First-principles data

We ran r2SCAN on Na2Pd2Sb [C2/c] and found that its electron-phonon resistivity at 300 K is 29.8 uOhm cm. When CuHfIr [Pnma, orthorhombic] is calculated with r2SCAN, the electron-phonon resistivity at 300 K is 30.7 uOhm cm. We ran r2SCAN on Cu2SeTe2 [P-1, triclinic] and found that its electron-phonon resistivity at 300 K is 136.6 uOhm cm. We ran r2SCAN on In3Sc4Zn [Im-3m, cubic] and found that its electron-phonon resistivity at 300 K is 23.4 uOhm cm. When β-tungsten monoboride [Cmcm, orthorhombic] is calculated with r2SCAN, the electron-phonon resistivity at 300 K is 13.0 uOhm cm. As measured, WB (Cmcm) has a resistivity of 86 μΩ cm (β). When N4NbTi4 [I4/m, tetragonal] is calculated with r2SCAN, the electron-phonon resistivity at 300 K is 38.8 uOhm cm. We ran r2SCAN on S4Sc3 [I4/mmm, tetragonal] and found that its electron-phonon resistivity at 300 K is 25.6 uOhm cm. We ran PBEsol on N2OTi6 [Pnnm, orthorhombic] and found that its electron-phonon resistivity at 300 K is 29.0 uOhm cm. We ran r2SCAN on Ag3Ba3Zn [C2/m, monoclinic] and found that its electron-phonon resistivity at 300 K is 72.1 uOhm cm. We ran r2SCAN on Ta7Mo5 [P4/mmm] and found that its electron-phonon resistivity at 300 K is 11.0 uOhm cm. We ran r2SCAN on CuEr2Ga [P4/mmm, tetragonal] and found that its electron-phonon resistivity at 300 K is 36.9 uOhm cm. When MgN5Ti4 [Immm, orthorhombic] is calculated with r2SCAN, the electron-phonon resistivity at 300 K is 33.8 uOhm cm. We ran r2SCAN on Cd4K3Pt4 [I-43m, cubic] and found that its electron-phonon resistivity at 300 K is 35.2 uOhm cm. We ran r2SCAN on Y3Zr2N4 [C2/m] and found that its electron-phonon resistivity at 300 K is 34.2 uOhm cm. When GeNiPd [P4/nmm, tetragonal] is calculated with r2SCAN, the electron-phonon resistivity at 300 K is 11.6 uOhm cm. When Heusler InNi2Ti is calculated with PBEsol, the electron-phonon resistivity at 300 K is 61.6 uOhm cm. We ran r2SCAN on Lu5Ge4 [Cmce] and found that its electron-phonon resistivity at 300 K is 64.8 uOhm cm. We ran r2SCAN on MoRuV2 [Fm-3m, cubic] and found that its electron-phonon resistivity at 300 K is 15.3 uOhm cm. We ran r2SCAN on Hf4MgN5 [C2/m, monoclinic] and found that its electron-phonon resistivity at 300 K is 25.1 uOhm cm. When Ca2Cu3AlGe4 [P-4m2] is calculated with r2SCAN, the electron-phonon resistivity at 300 K is 13.1 uOhm cm. We ran PBEsol on NaTl-type GaLi and found that its electron-phonon resistivity at 300 K is 37.8 uOhm cm. When Ge2MgNd2 [P4/mbm, tetragonal] is calculated with r2SCAN, the electron-phonon resistivity at 300 K is 55.6 uOhm cm. When antiperovskite InNSc3 is calculated with PBEsol, the electron-phonon resistivity at 300 K is 19.5 uOhm cm. We ran PBEsol on LaYAl4 [F-43m] and found that its electron-phonon resistivity at 300 K is 65.3 uOhm cm. When Zr4ON [P-3m1] is calculated with r2SCAN, the electron-phonon resistivity at 300 K is 51.1 uOhm cm. We ran r2SCAN on CuSi4Ti2 [Cmcm, orthorhombic] and found that its electron-phonon resistivity at 300 K is 30.4 uOhm cm. We ran PBEsol on CGeTi3 [Cmcm, orthorhombic] and found that its electron-phonon resistivity at 300 K is 26.4 uOhm cm. When Ca2Pd2In [C2/c] is calculated with r2SCAN, the electron-phonon resistivity at 300 K is 20.0 uOhm cm. We ran r2SCAN on Hf2Zn3 [I4/mmm] and found that its electron-phonon resistivity at 300 K is 24.7 uOhm cm. We ran r2SCAN on Zr5Sn3N [P63/mcm] and found that its electron-phonon resistivity at 300 K is 79.7 uOhm cm. When CuIrLa [Imma, orthorhombic] is calculated with r2SCAN, the electron-phonon resistivity at 300 K is 46.7 uOhm cm. We ran PBEsol on Hf2NZn [P6_3/mmc, hexagonal] and found that its electron-phonon resistivity at 300 K is 38.4 uOhm cm.